1. WCu₅ [#155]: r²SCAN net magnetic moment μ 0.2 μB/atom